First-principles data

compound & space group & case & method & remark & E_terrace − E_step (total energies at the most stable site of each kind, positive if the step is preferred) [eV] & change in step line energy upon P segregation from the terrace to the step edge [meV/Å] & log10 of the step-to-terrace site occupancy ratio (most stable site of each, dilute Boltzmann estimate at 25 °C) & log10 of the step-to-terrace site occupancy ratio (most stable site of each, dilute Boltzmann estimate at 200 °C) & log10 of the step-to-terrace site occupancy ratio (most stable site of each, dilute Boltzmann estimate at 400 °C) \\
\hline
Cu & Fm-3m & atomic phosphorus adsorbed on the (111) surface, close-packed, square-faceted A steps separated by 12.4 Å terraces on unreconstructed vicinal (557), one P for every 7.6 Å of step & r2SCAN+rVV10 on rescaled PBEsol geometries & this method missed its lab check & 0.95 & -126 & 16.1 & 10.1 & 7.1 \\